## Mn4CoNi3Ge4 (Pm)
DFT-PBE results
maximum local spin moment: 3.020 μB

## orthorhombic PbRuO3 (Imma, No. 74)
HSEsol results
maximum local spin moment: 1.122 μB

## orthorhombic CoCu3 (Cmmm, No. 65), +3% biaxial strain in the (001) plane
DFT-PBE results
maximum local spin moment: 1.461 μB

## hexagonal Mn2SbCl (P-6m2, No. 187)
DFT (LDA) results
maximum local spin moment: 4.400 μB

## LaSb2FeO6 (R3), at 2.5 GPa
DFT-PBE results
maximum local spin moment: 4.098 μB

## rhombohedral CdNiO2 (R-3m, No. 166)
DFT-PBEsol results
maximum local spin moment: 1.462 μB

## PbMnCl2I2, ultrathin sheet, +4.8% biaxial strain in its plane
HSE03 results
maximum local spin moment: 4.568 μB

## NiO (Fm-3m)
DFT-r2SCAN results
remark: not the ground state
maximum local spin moment: 1.669 μB
expt.: ordered moment 1.8 μB (for Ni, antiferromagnetic)

## trigonal V2STe2 (P3m1, No. 156), -3.6% biaxial strain in the (0001) plane
DFT-HSE06 results
maximum local spin moment: 1.078 μB

## hexagonal WReSe4 (P-6m2, No. 187)
PBE+D3(BJ) results
remark: doubtful
maximum local spin moment: 0.322 μB

## tetragonal NaZnVF6 (P42nm, No. 102)
PBE+U results
maximum local spin moment: 1.900 μB

## inverse Heusler Ti2CoSi, +2% biaxial strain in the (001) plane
DFT-r2SCAN results
maximum local spin moment: 1.418 μB